Simulation summary

Al<sub>4</sub>InCuS<sub>8</sub> (R3m, #160), neutral missing S atom (v<sub>S</sub>) (next to 3 Al and 1 In), 28-atom cell
functional: GGA-PBE
average outward breathing displacement of the defect's nearest neighbours: -0.117 angstrom
largest atomic shift in the host crystal: 1.354 angstrom

TaBe<sub>12</sub> (C2/m, #12), neutral Ta antisite on the Be site (Ta<sub>Be</sub>) (14-fold site), 26-atom cell
functional: GGA-PBEsol
average outward breathing displacement of the defect's nearest neighbours: 0.111 angstrom
largest atomic shift in the host crystal: 0.695 angstrom

MnPtFe6 (P4/mmm), neutral Fe-on-Mn antisite, 32-atom cell
functional: GGA-PBEsol
remark: doubtful
average outward breathing displacement of the defect's nearest neighbours: -0.005 angstrom
largest atomic shift in the host crystal: 0.016 angstrom

W<sub>3</sub>NbS<sub>2</sub>Se<sub>6</sub> (P1, #1), neutral missing W atom (v<sub>W</sub>) (site 1 of 3), 24-atom cell
functional: PBE+D3(BJ)
average outward breathing displacement of the defect's nearest neighbours: 0.015 angstrom
largest atomic shift in the host crystal: 0.401 angstrom